{"compound": "4H-silicon carbide", "system": "diffusion of interstitial F, q = +1", "method": "HSE06", "remark": "this method missed its lab check", "migration barrier (within the (0 0 1) plane) [eV]": 2.15}
{"compound": "ZnAu₂F₈", "space_group": "#14", "system": "In replacing Zn (In_Zn), in the growth environment that most promotes this defect", "method": "r²SCAN with HSE06 band edges", "formation energy with Fermi level in mid gap [eV]": 0.41}